clean β-Ga2O3(010) slab, surface Ga atom (bonded to 4 O; 0.3 Å below the adsorbate-free surface's top heavy atom) beside intact adsorbed hexafluoroacetylacetone (enol), surface coverage 0.73 nm⁻² / r²SCAN on r²SCAN+rVV10 geometries (remark: the surface is metastable, as it has a lower form; at best metastable, as a reacted form is lower; a bond of the surface opens) / Bader charge of Ga (ground state) 1.85 e / Bader charge of Ga (with the core hole, counting its charge) 2.20 e